{"formula": "Te + Cs system (two neutral atoms in free space)", "case": "lowest electronic state found, head-on collision, by centre-of-mass energy", "xc": "scalar-relativistic MP2", "remark": "not checked against measurements", "distance of closest approach (at 1 eV) [Å]": 2.378, "distance of closest approach (at 3 eV) [Å]": 2.238, "distance of closest approach (at 10 eV) [Å]": 1.980, "distance of closest approach (at 30 eV) [Å]": 1.675, "distance of closest approach (at 100 eV) [Å]": 1.330, "distance of closest approach (at 300 eV) [Å]": 1.031}
{"formula": "H + S system (two neutral atoms in free space)", "case": "lowest electronic state found, head-on collision, by centre-of-mass energy", "xc": "scalar-relativistic CCSD(T)", "remark": "not checked against measurements", "distance of closest approach (at 1000 eV) [Å]": 0.1177, "distance of closest approach (at 3000 eV) [Å]": 0.0543}
{"formula": "Cs + Pb system (two neutral atoms in free space)", "case": "lowest electronic state found, head-on collision, by centre-of-mass energy", "xc": "scalar-relativistic ωB97M-V", "remark": "not checked against measurements", "distance of closest approach (at 300 eV) [Å]": 1.064, "distance of closest approach (at 1000 eV) [Å]": 0.795, "distance of closest approach (at 3000 eV) [Å]": 0.582}
{"formula": "Lu + Au system (two neutral atoms in free space)", "case": "lowest electronic state found, head-on collision, by centre-of-mass energy", "xc": "scalar-relativistic r²SCAN", "remark": "not checked against measurements", "distance of closest approach (at 1 eV) [Å]": 1.922, "distance of closest approach (at 3 eV) [Å]": 1.849, "distance of closest approach (at 10 eV) [Å]": 1.691, "distance of closest approach (at 30 eV) [Å]": 1.482, "distance of closest approach (at 100 eV) [Å]": 1.223, "distance of closest approach (at 300 eV) [Å]": 0.993}
{"formula": "Pd + Ba system (two neutral atoms in free space)", "case": "lowest electronic state found, head-on collision, by centre-of-mass energy", "xc": "scalar-relativistic ωB97M-V", "remark": "not checked against measurements", "distance of closest approach (at 1000 eV) [Å]": 0.725, "distance of closest approach (at 3000 eV) [Å]": 0.524}
{"formula": "N + Pt system (two neutral atoms in free space)", "case": "lowest electronic state found, head-on collision, by centre-of-mass energy", "xc": "scalar-relativistic ωB97M-V", "remark": "not checked against measurements; lacks spin-orbit coupling, which matters here", "distance of closest approach (at 1 eV) [Å]": 1.360, "distance of closest approach (at 3 eV) [Å]": 1.315, "distance of closest approach (at 10 eV) [Å]": 1.211, "distance of closest approach (at 30 eV) [Å]": 1.062, "distance of closest approach (at 100 eV) [Å]": 0.860}
{"formula": "V + Fe system (two neutral atoms in free space)", "case": "lowest electronic state found, head-on collision, by centre-of-mass energy", "xc": "scalar-relativistic PBE0", "remark": "not checked against measurements", "distance of closest approach (at 1000 eV) [Å]": 0.508, "distance of closest approach (at 3000 eV) [Å]": 0.3452}
{"formula": "Mn + Zr system (two neutral atoms in free space)", "case": "lowest electronic state found, head-on collision, by centre-of-mass energy", "xc": "scalar-relativistic LDA", "remark": "not checked against measurements", "distance of closest approach (at 1000 eV) [Å]": 0.584, "distance of closest approach (at 3000 eV) [Å]": 0.4052}